formula	space group	system	functional	remark	result
HfSiO4	I41/amd	N on O's site next to a vacancy of O, charge +2, spin 1/2, about Cs symmetry, nucleus: Hf with 6 O at 2.04 to 2.32 Å and 1 N at 2.20 Å, 2.2 Å from the atom with the most spin	HSE	the isotropic part lacks core polarization	isotropic hyperfine coupling constant of ¹⁷⁷Hf -24.4 MHz; b(¹⁷⁷Hf) in A∥ = a + 2b -1.32 MHz
aqueous [Ge(C2H2O3)(OH)2(H2O)]	-	trigonal bipyramidal, singlet, ligand bound by 1 alcohol O and 1 carboxyl O; ligand, in any protonation state: glycolate	ωB97M-V/SMD//B3LYP-D4 with 12 explicit outer waters	-	Σq_IAO(outer H2O) 0.09 e
B6P	R-3m, no. 166	-	rev-vdW-DF2	-	ω_max (no LO–TO splitting) 1051 cm^-1; E_ZPE 0.125 eV/atom; S_vib at 298 K per mole of formula units 45.5 J/(mol K)
hydroxylated rutile SnO2(110), with 4.7 terminal OH and 4.7 bridging OH per nm², after replacing 7.0 OH per nm² by Cl	-	1.29 nm² cell	r2SCAN+rVV10	from a provisional projection; sensitive to the slab's thickness	mean ICOHP in the starting surface of the tin–oxygen back bonds that remain intact, surface Sn subsequently bonded to 1 added Cl -4.64 eV; back-bond strength as mean ICOHP after modification, intact Sn–O bonds of surface Sn bonded to 1 added Cl -4.63 eV
amorphous InGaZnO4 surface at a coverage of 6.9 OH per nm²	-	Ga atom (bonded to 3 C, and to O of the surface) of intact adsorbed GaEt3, coverage 0.86 per nm²	r2SCAN ΔSCF on r2SCAN+rVV10 geometries	not checked against measurements; one small patch, and a learned potential made the glass; the surface is metastable, as it has a lower form	core-level Ga 2p3/2 binding-energy shift (relative to Ga bonded to 3 C in gaseous GaEt3) -1.96 eV; initial-state part of the Ga 2p3/2 shift (relative to Ga bonded to 3 C in gaseous GaEt3) -1.04 eV; final-state (screening) part of the Ga 2p3/2 shift (relative to Ga bonded to 3 C in gaseous GaEt3) -0.92 eV
cleavage of the Si–O bond by aqueous HF2⁻ in the Si(OSiH3)3-OSiH3 cluster model of SiO2	-	3 further explicit waters, etchant at 1 mol/L, associative path	ωB97M-V/SMD//B3LYP-D4	this method missed its lab check	G_rel of the reactant complex (RC) at 25 °C, with the infinitely separated reactants set to zero 37.5 kJ mol⁻¹; G(TS1) − G(separated reactants) for Si–F formation at 25 °C 52.6 kJ mol⁻¹; Gibbs free energy of the first intermediate (adduct) relative to the separated reactants at 25 °C 36.7 kJ mol⁻¹; Gibbs free energy of the second intermediate (adduct) relative to the separated reactants at 25 °C 38.3 kJ mol⁻¹; G(TS3, Si-O breaking) − ΣG(isolated reactants) at 25 °C 54.1 kJ mol⁻¹; Gibbs free energy change from the separated reactants to the product complex at 25 °C 12.4 kJ mol⁻¹
4H-SiC(0001) with 1 ML of H (one atop each surface Si)	-	reaction Si-H* + Hf(NMe2)4 → Si-NMe2* + HfH(NMe2)3 (Hf(NMe2)4 = tetrakis(dimethylamido)hafnium), 0.98 nm² cell, gas at 10 Pa	transition-state theory on HSE06-D3(BJ)//r2SCAN+rVV10	r2SCAN+rVV10 missed its lab check on sticking probabilities; on the hexagonally stacked one of this polytype's two terraces; with estimated vibrations	log10[k(250 °C)/s⁻¹] for the adsorbed precursor state reacting -8.6
clean Si(100)-p(2×2) surface with asymmetric dimers	-	C atom (bonded to 3 H and Si; one of 2 alike) of intact adsorbed SiMe2Cl2, coverage 0.85 per nm²	r2SCAN ΔSCF on r2SCAN+rVV10 geometries	its lab check passed, but had no case like this; at best metastable, as a reacted form is lower	C 1s core ionization energy (relative to the vacuum level of the surface with no adsorbate, calibrated using one experimental peak) 289.89 eV
a-Al2O3 with a surface OH coverage of 7.2 per nm²	-	Mo(CO)6 adsorbed on a full inhibitor layer of hexanethiol (bound by HexSH + OH* → C6H13S* + H2O; 4.5 per nm²), 1.11 nm² cell	transition-state theory on ωB97M-V//r2SCAN+rVV10	not checked against measurements; one patch of a glass that a learned potential made; the slab has a lower form; with estimated vibrations	log10 of the first-order rate constant for molecular desorption in s⁻¹ at 150 °C 12.1; log10 of the first-order rate constant for molecular desorption in s⁻¹ at 250 °C 13.0
NiSi	Pnma, no. 62	migration of the Li interstitial, axes b < a < c	optB86b-vdW on r2SCAN geometries	not checked against measurements	diffusion barrier along [010] 1.30 eV; barrier to migration parallel to the (100) plane 1.35 eV; migration barrier in all three dimensions 1.52 eV; solution energy at the highest saddle point, relative to bulk Li 2.78 eV
amorphous MoO3 with 4.1 OH per nm² (a model of molybdenum's native oxide)	-	reaction O-H* + MoF6 → O-MoF5* + HF, 1.46 nm² cell, gas at 10 Pa	transition-state theory on rev-vdW-DF2//r2SCAN+rVV10	this method missed its lab check on sticking probabilities; a higher saddle may lie on the way; an unconfirmed saddle; an upper limit; from a constrained structure, not a true saddle; one patch of a glass that a learned potential made	Arrhenius activation energy for reaction from the adsorbed state (250 °C) 0.97 eV; log10[k(250 °C)/s⁻¹] for the adsorbed precursor state reacting 4.0; log10 γ (γ = reaction probability per collision) at 250 °C -12.8
dissociation of adsorbed 1,3-cyclohexadiene into adsorbed cyclo[CH2CHCHCHCHCH] and adsorbed H on Ni(111)	-	chd: 1,3-cyclohexadiene	rev-vdW-DF2	not checked against measurements	energy change of the surface reaction, each species adsorbed on its own -0.55 eV
isolated neutral F–Ti atom pair	-	lowest electronic state found, classical scattering by the repulsive part of the potential, by centre-of-mass energy	scalar-relativistic CCSD(T)	not checked against measurements	σ_MT(E = 100 eV) 2.17 Å²; σ_MT(E = 300 eV) 1.26 Å²; σ_MT(E = 1000 eV) 0.615 Å²; σ_MT(E = 3000 eV) 0.255 Å²
W solute at the fcc Cu Σ3 (111)[1-10] STGB (coherent twin)	-	substituting for Cu, 3.01 solute atoms per nm²	PBEsol + Landauer transport	the same calculation in r2SCAN missed its lab check on pure metals' clean boundaries; the solute hardly binds there; the solute's site lies off the boundary plane; may not be converged	Δγ_GB (specific resistance change from the clean GB) 0.953 fΩ m²; ASR (area-specific resistance) 0.980 fΩ m²; electron reflection coefficient R (mean) 52.2 %; specific Landauer conductance (per unit area) 0.5329 ×10¹⁵ S/m²
cleavage of the B–N bond by aqueous HF2⁻ in the B(OH)2-NHSiH3 cluster model of SiBN	-	3 further explicit waters, etchant at 1 mol/L, associative path	ωB97M-V/SMD//B3LYP-D4	this method missed its lab check	G_rel of the reactant complex (RC) at 25 °C, with the infinitely separated reactants set to zero 19.2 kJ mol⁻¹; ΔG_TS1 referenced to the separate reactants (B–F bond making and H transfer, T = 25 °C) 67.0 kJ mol⁻¹; Gibbs free energy of the first intermediate (adduct) relative to the separated reactants at 25 °C 41.3 kJ mol⁻¹; Gibbs free energy of TS2 (2 H transfers) relative to the separated reactants at 25 °C 63.6 kJ mol⁻¹; Gibbs free energy of the second intermediate (adduct) relative to the separated reactants at 25 °C 3.1 kJ mol⁻¹; G(TS3, B-N breaking) − ΣG(isolated reactants) at 25 °C 25.7 kJ mol⁻¹
hydroxylated (0001) surface of wurtzite ZnO with 5.6 bridging OH groups per nm²	-	surface Zn atom (bonded to 3 O, and to Cl of the adsorbate; 1.3 Å below the adsorbate-free surface's top heavy atom; one of 2 alike) beside the adsorbed product of the step O-H* + HfCl4 → O-HfCl3* + HCl, coverage 0.92 per nm²	r2SCAN on r2SCAN+rVV10 geometries	the slab has an unscreened polarization field; the product may have lower forms	Zn Bader charge (ground state) 1.25 e; QTAIM charge of Zn in the presence of the core hole, including the hole's charge 1.83 e; spread of initial-state Zn 2p3/2 binding-energy shifts over like sites (maximum minus minimum) 0.15 eV
the gas-phase protolysis Ir(CH2CHCH2)(CO)3 + HCOOH → Ir(HCOO)(CO)3 + CH3CHCH2	-	-	ωB97M-V//ωB97X-D3(BJ)	this method missed its lab check on transition metals' reaction enthalpies	ΔH of reaction at 298 K -14.7 kJ mol⁻¹; Gibbs free energy of reaction at 100 °C and 1 bar -21.4 kJ mol⁻¹; Gibbs free energy of reaction at 200 °C and 1 bar -23.3 kJ mol⁻¹; Gibbs free energy of reaction at 300 °C and 1 bar -25.1 kJ mol⁻¹; Gibbs free energy of reaction at 400 °C and 1 bar -26.8 kJ mol⁻¹
the reaction SiIOC(CH3)(CHC(CH3)(O))* → SiOC(CH3)(CHC(CH3)(O))* + I* on Si-terminated MnP-type RhSi(011) (axes b < a < c)	-	-	RPBE//rev-vdW-DF2	not checked against measurements	energy change of the surface reaction, each species adsorbed on its own 0.48 eV
non-crystalline Ga-Zn oxide of metal composition Ga:Zn = 1:1	-	O atom (bonded to 1 Ga and 2 Zn at 1.76 to 1.97 Å), defect-free, quenched sample 2	HSE06 on r2SCAN geometries	such values missed their lab check; a learned potential made the glass	C_Q(¹⁷O) 4.54 MHz
LiF surface with (100) orientation	-	reaction Li* + F* + Si(CH3)3(OCH3)(g) → Li(OCH3)* + SiF(CH3)3(g) at a top Li atom (originally bonded to 5 F), 1.18 nm² cell	rev-vdW-DF2//r2SCAN+rVV10	not checked against measurements	energy of reaction for ligand uptake 0.51 eV
amorphous SiO2 with 4.1 Si-CH3 groups/nm²	-	surface Si atom (bonded to 4 O; 2.2 Å below the adsorbate-free surface's top heavy atom) beside reacted RuO4 (turned into CH3O4Ru (with CH3 from the slab, on Si)), coverage 0.69 per nm²	PBEsol ΔSCF on r2SCAN+rVV10 geometries	its lab check passed, but had no case like this; one small patch, and a learned potential made the glass; other products may be lower	Si 2p3/2 core ionization energy (relative to the vacuum level of the surface with no adsorbate, calibrated using one experimental peak) 107.79 eV; XPS chemical shift of Si 2p3/2 from the substrate component -0.04 eV
O vacancy with added H near the amorphous HfO2/amorphous In3GaZn2O8 interface	-	1.2 Å into the amorphous In3GaZn2O8 from interface 1	HSE	one site in one model; the passivant doesn't stay bonded at the defect	net spin magnetic moment in charge state +1 0.00 μB; distance from the H atom to its nearest bonded neighbor, O, in the +1 charge state 0.995 Å; Q(H) from IAO analysis, charge state +1 0.36 e
gas-phase dissociation RuMeCl2⁺ → RuCl2⁺ + CH3	-	-	ωB97M-V//ωB97X-D3(BJ)	not checked against measurements; a ground state's spin is unsure	dissociation energy (T = 0 K) 2.40 eV
first transition structure for hydrolytic Si–N bond scission aided by H3PO4 in Si(NHSiH3)F2-NHSiH3 (a molecular model of silicon nitride) in aqueous medium	-	3 further explicit waters, etchant at 1 mol/L, associative path; at this point: Si-O forms	B3LYP-D4/C-PCM	-	Si–N distance to the leaving group 1.712 Å; imaginary frequency magnitude 87 cm^-1; d(Si–O) of the forming bond 2.398 Å; forming bond–leaving group bond angle 79 deg
5-layer WS2 slab with the stacking sequence AbA-CaC-AcA-CaC-AbA	-	sites lettered from the bottom, anions in capitals	HSE06 on r2SCAN+rVV10 geometries	not checked against measurements	calculated VBM–CBM gap 1.7 eV
a-InGaZnO (In:Ga:Zn = 1:4:1)	-	Ga atom (bonded to 5 O; 2.85 Å from the defect) at interstitial H (charge -1; as H on metal; nearest metals Ga at 1.6 Å, Ga at 1.7 Å, Ga at 2.9 Å, Ga at 3.1 Å and Ga at 3.2 Å)	r²SCAN	such values missed their lab check; a learned potential made the glass; usually not the lowest form at this charge	C_Q(⁷¹Ga) 9.2 MHz; EFG tensor asymmetry 0.76
4L MoSe2 (AbA/BcB/CbC/BaB)	-	sites lettered from the bottom, anions in capitals	r2SCAN+rVV10	-	Δz between the facing atomic planes of layers 1 and 2 (bottom layer = 1) 3.254 Å; Δz between the facing atomic planes of layers 2 and 3 (bottom layer = 1) 3.249 Å; Δz between the facing atomic planes of layers 3 and 4 (bottom layer = 1) 3.255 Å
Ir(111) (clean surface)	-	Cl atom (bonded to Al, and to Ir of the surface; one of 2 alike) of intact adsorbed AlCl3, coverage 0.98 per nm²	r2SCAN on r2SCAN+rVV10 geometries	-	Cl Bader charge (ground state) -0.62 e; QTAIM charge of Cl in the presence of the core hole, including the hole's charge -0.06 e; number of electrons gained by the adsorbate on core-hole formation from Bader analysis, which overestimates the charge transfer 0.52
Ru(cyclo[CH2CHCHCHCHCH])(CO)3 adsorbed on Ru(0001) precovered with 10.1 O per nm²	-	1.59 nm² cell	RPBE//rev-vdW-DF2	the same calculation in rev-vdW-DF2 missed its lab check on clean surfaces	formation energy w.r.t. Ru(s) + CH4(g) + H2O(g) + H2(g) 14.33 eV
W on In's site with added H near the interface of amorphous Al2O3 on amorphous In3GaZn2O8	-	0.3 Å into the amorphous In3GaZn2O8 from interface 1	HSE	one site in one model; one charge is only metastable; the glass itself may hold the carrier; this method missed its lab check	thermodynamic charge-state transition energy (+4/+3) measured from the valence band top of amorphous In3GaZn2O8 2.51 eV; thermodynamic charge-state transition energy (+4/+2) measured from the valence band top of amorphous In3GaZn2O8 2.37 eV
a-InGaZnO (In:Ga:Zn = 1:3:2)	-	Ga atom (bonded to 4 O; 3.74 Å from the defect) at an O vacancy holding one H (charge +1; as H on metal; the missing O was bonded to 2 In and 1 Ga; nearest metals Ga at 1.8 Å, In at 2.1 Å, In at 2.2 Å, Ga at 3.1 Å and Ga at 3.2 Å)	LAK on r2SCAN geometries	such values missed their lab check; a learned potential made the glass	C_Q(⁷¹Ga) 15.6 MHz
β-Si3N4(0001) surface with 6.0 NH2 and 6.0 NH groups per nm²	-	C atom (in C2H6Al; bonded to 3 H and Al; one of 2 alike) of the adsorbed product of the step N-H* + AlMe3 → N-AlMe2* + CH4, coverage 0.67 per nm²	PBEsol ΔSCF on r2SCAN+rVV10 geometries	its lab check passed, but had no case like this; the product may have lower forms	C 1s core ionization energy (relative to the vacuum level of the surface with no adsorbate, calibrated using one experimental peak) 286.94 eV